{"compound": "Al2BiSb", "space_group": "I-42d", "method": "r²SCAN with spin-orbit coupling", "linear coefficient of the conduction edge's spin splitting in r2SCAN [eV Å]": 0.00, "share of Rashba's pattern in the conduction edge's spins in r2SCAN [%]": 0.00, "valley splitting of the valence edge in r2SCAN [meV]": 0.000}
{"compound": "defect chalcopyrite HgIn2Te4", "method": "r²SCAN with spin-orbit coupling", "linear coefficient of the conduction edge's spin splitting in r2SCAN [eV Å]": 0.26, "share of Rashba's pattern in the conduction edge's spins in r2SCAN [%]": 0.00, "share of the conduction edge's spins on one axis in r2SCAN [%]": 50, "overall share of the conduction edge's spins on one axis in r2SCAN [%]": 50, "valley splitting of the valence edge in r2SCAN [meV]": 0.000}